[Mo(C2O4)(OH)2(H2O)2] species in an aqueous medium, distorted octahedral, triplet, ligand bound by 2 carboxyl O; ligand, in any protonation state: oxalate / ωB97M-V/SMD//B3LYP-D4 with no outer waters / lowest Mo–O(carboxyl) Wiberg bond index 0.47 / Mo–O(ligand carboxyl) Wiberg bond order (max.) 0.48 / lowest Mo–hydroxide bond order (Wiberg) 0.87 / largest Mo–hydroxide Wiberg bond order 0.93 / smallest WBI between Mo and a coordinated water molecule 0.26 / largest Mo–water Wiberg bond order 0.32